First-principles data

1. Mg at the Σ13 (431)[-111] symmetric tilt grain boundary in bcc Mo, one solute atom per 1.01 nm²: DFT (r2SCAN) (remark: not checked against measurements) free-surface segregation energy, ΔE_seg^FS, relative to substitutional solute in bulk Mo, for the lowest-energy site on either fracture surface (negative = segregation favored) -1.80 eV